Computed values

With PBE+D3(BJ), we obtain for MoSSe (P63mc) a mean electron effective mass of 0.54 electron masses.

Calculations on a two-dimensional (2D) nanosheet of theophrastite (H2NiO2) (3 layers thick) with rev-vdW-DF2 yield a mean electron effective mass of 0.80 electron masses.

With DFT (PBEsol), we obtain for InGaAl4N6 (Cm) a mean electron effective mass of 0.25 electron masses.

With PBE+D4, we obtain for a two-dimensional (2D) nanosheet of ordered Al0.5Ga0.5Cl3 (C2) (2 layers thick) (remark: doubtful) a mean electron effective mass of 1.18 electron masses.

Calculations on MgCdHgTe3 (C222) with PBE+D3 yield a mean electron effective mass of 0.08 electron masses.

With PBE+D3, we obtain for ordered Al0.5Ga0.5As0.75Sb0.25 (Pmm2) a mean electron effective mass of 0.13 electron masses.

With DFT (PBEsol), we obtain for InVC2 (R3m) a mean electron effective mass of 0.71 electron masses.

With r2SCAN+rVV10, we obtain for a two-dimensional (2D) nanosheet of ordered Hf0.5Zr0.5Se2 (C2/m) (layer count 1) (remark: doubtful) a mean electron effective mass of 0.35 electron masses.

Calculations on ordered MgSn0.5Ge2.5O4 (Pm) with DFT (PBEsol) yield a mean electron effective mass of 0.48 electron masses.

With r2SCAN+D3(BJ), we obtain for ordered Sn0.25Ge0.75S1.5Se0.5 (P1) a mean electron effective mass of 0.45 electron masses.

With vdW-DF-cx, we obtain for a sheet of 2H-MoTe2 (P63/mmc) (3 layers) a mean electron effective mass of 0.57 electron masses.

Calculations on WMoSTe3 (C2/m) with DFT (r2SCAN) (remark: doubtful) yield a mean electron effective mass of 0.61 electron masses.

With DFT (PBE), we obtain for CaBe2AsP (C2/m) (remark: doubtful) a mean electron effective mass of 0.45 electron masses.

With DFT (PBE), we obtain for NaAg3Li4Se4 (P-43m) a mean electron effective mass of 0.12 electron masses.

Calculations on ordered SrZr0.5Ti0.5O3 (P4/m) with DFT (PBEsol) yield a mean electron effective mass of 0.61 electron masses.

Calculations on Sc2GaAlN4 (P4/mmm) with DFT (PBE) yield a mean electron effective mass of 0.30 electron masses.

Calculations on Mg2Cd4SSe5 (P3m1) with r2SCAN+rVV10 yield a mean electron effective mass of 0.16 electron masses.

With DFT (PBE), we obtain for YScIn2N4 (Pmm2) a mean electron effective mass of 0.20 electron masses.

Calculations on ordered Sn0.5Si0.5O2 (C2221) with RPBE yield a mean electron effective mass of 0.59 electron masses.

Calculations on a two-dimensional (2D) nanosheet of BiSbS3 (P21/m) (2 layers thick) with PBE+D3(BJ) yield a mean electron effective mass of 0.16 electron masses.

Calculations on a sheet of 1T-SnSe2 (P-3m1) (2 layers) with r2SCAN+rVV10 yield a mean electron effective mass of 0.31 electron masses.

Calculations on Al5InAs3P3 (P1) with DFT (PBEsol) (remark: doubtful) yield a mean electron effective mass of 0.32 electron masses.

With rev-vdW-DF2, we obtain for a two-dimensional (2D) nanosheet of 1T-HfSe2 (4 layers thick) a mean electron effective mass of 0.32 electron masses.

Calculations on Cd2Zn4S3TeSe2 (Cm) with DFT (r2SCAN) yield a mean electron effective mass of 0.14 electron masses.